According to HSE06, the yttrium-zinc pair (YAl–ZnAl) in wurtzite AlN (space group P6₃mc) (charge +1, spin 1, about C1 symmetry, nucleus: Al with 4 N at 1.87 to 1.91 Å, 4.61 Å from the atom with the most spin) (remark: the isotropic part lacks core polarization) has an isotropic ²⁷Al HFCC of -12.3 MHz and a ²⁷Al anisotropic hyperfine constant b (A∥ = a + 2b) of 0.56 MHz.
According to PBEsol on HSE06 geometries, the lanthanum-zinc pair (LaAl–ZnAl) in alpha-Al₂O₃ (charge 0, spin 1/2, about C1 symmetry, nucleus: Al with 6 O at 1.85 to 1.96 Å, 1.9 Å from the atom with the most spin) (remark: the isotropic part lacks core polarization) has an isotropic ²⁷Al HFCC of -9.17 MHz and a ²⁷Al anisotropic hyperfine constant b (A∥ = a + 2b) of 1.61 MHz.